r2SCAN meta-GGA run on amorphous InGaZnO4 cooled from the melt at 270 K/ps, O atom (bonded to 2 In and 1 Ga; 2.80 Å from the defect) at an O vacancy holding one H (charge +1; as H on metal; the missing O was bonded to 2 In and 1 Ga; nearest metals Ga at 1.9 Å, In at 2.1 Å, In at 2.5 Å, Ga at 3.5 Å and In at 3.5 Å) (remark: such values missed their lab check; a learned potential made the glass) finished: quadrupole coupling C_Q of ¹⁷O = 2.85 MHz, field-gradient asymmetry η = 0.72
r2SCAN meta-GGA run on amorphous indium gallium zinc oxide with an atomic ratio of In:Ga:Zn = 2:1:2, O atom (bonded to 1 In, 2 Ga and 1 Zn at 1.84 to 2.32 Å), non-defective cell, melt-quench realization 2 (remark: such values missed their lab check; a learned potential made the glass) finished: quadrupole coupling C_Q of ¹⁷O = 2.41 MHz, field-gradient asymmetry η = 0.76
r2SCAN meta-GGA run on amorphous In-Ga-Zn oxide (In:Ga:Zn = 4:2:3), O atom (bonded to 1 In and 2 Ga; 3.93 Å from the defect) at an O vacancy holding two H (charge 0; as two H on metals; the missing O was bonded to 3 In; nearest metals In at 1.9 Å, In at 2.2 Å, In at 2.3 Å, Zn at 2.9 Å and Zn at 3.2 Å) (remark: such values missed their lab check; a learned potential made the glass) finished: quadrupole coupling C_Q of ¹⁷O = 5.37 MHz, field-gradient asymmetry η = 0.20